Computed values

crystal; symmetry; system; method; remark; isotropic ²⁹Si hyperfine coupling a [MHz]; axial ²⁹Si hyperfine coupling b (A∥ = a + 2b) [MHz]
zircon-type ZrSiO4; -; Al(Si)–F(O) complex, charge -1, spin 1/2, about Cs symmetry, nucleus: Si with 4 O at 1.61 to 1.63 Å, 3.67 Å from the atom with the most spin, mean of 2 alike; r²SCAN on HSE06 geometries; the isotropic part lacks core polarization; -0.91; -0.67
Si2N2O; Cmc21; B on Si's site next to B on Si's site, charge -1, spin 1/2, about C1 symmetry, nucleus: Si with 1 O at 1.62 Å and 3 N at 1.71 to 1.79 Å, 1.79 Å from the atom with the most spin; HSE06; the isotropic part lacks core polarization; 33.3; -0.55
4H-SiC; P63mc; interstitial Rh, 4H polytype, charge +2, spin 1/2, about Cs symmetry, nucleus: Si with 4 C at 1.86 to 1.88 Å, 4.05 Å from the atom with the most spin; r²SCAN on HSE06 geometries; the isotropic part lacks core polarization; -62.1; -8.03
α-quartz silica; -; Al(Si)–Hf(Si) complex, charge 0, spin 1/2, about C1 symmetry, nucleus: Si with 4 O at 1.60 to 1.62 Å, 3.48 Å from the atom with the most spin; DD-PBE0 on HSE06 geometries; "HSE06, which gave the structure, may spread the hole too far; the isotropic part lacks core polarization"; 9.55; -0.67
β-silicon nitride; P63/m, No. 176; Pb(Si), charge -1, spin 1/2, about Cs symmetry, nucleus: Si with 4 N at 1.70 to 1.73 Å, 5.89 Å from the atom with the most spin, mean of 2 alike; DD-PBE0 on HSE06 geometries; "this charge is never the stable one; the isotropic part lacks core polarization"; -9.37; -0.47
cubic gallium arsenide; -; O(As)–Si(Ga) complex, charge +1, spin 1/2, about C1 symmetry, nucleus: Si with 1 O at 1.62 Å and 3 As at 2.38 to 2.48 Å, part of the defect, 3.96 Å from the atom with the most spin; HSE06; "this charge is never the stable one; rough, as it's sensitive to the k-mesh; the isotropic part lacks core polarization"; -0.05; -1.64
diamond cubic silicon; -; Ga(Si)–S(Si) complex, charge 0, spin 1/2, about C3v symmetry, nucleus: Si with 4 Si at 2.36 Å, 4.5 Å from the atom with the most spin, mean of 3 alike; HSE06; "probably depends on the cell's size; the isotropic part lacks core polarization"; -8.36; 0.06
zircon-type hafnium silicate; -; F(O)–V(O) complex, charge 0, spin 1/2, about Cs symmetry, nucleus: Si with 2 O at 1.69 Å, with the most spin; PBEsol on HSE06 geometries; "this charge is never the stable one; the isotropic part lacks core polarization"; -32.3; -53.9
zinc-blende SiGe; -; Zn(Si), an ordered alloy, charge -1, spin 1/2, about Cs symmetry, nucleus: Si with 4 Ge at 2.40 Å, 6.02 Å from the atom with the most spin, mean of 2 alike; HSE06; "probably depends on the cell's size; the isotropic part lacks core polarization"; -3.75; -1.87
C-type yttrium oxide; -; Si(Y)–V(O) complex, charge 0, spin 1/2, on the Y site with 6 O at a mean 2.28 Å, about C1 symmetry, nucleus: Si with 2 O at 1.68 to 1.69 Å, part of the defect and with the most spin; r²SCAN on HSE06 geometries; "this charge is never the stable one; the isotropic part lacks core polarization"; -14.9; -47.4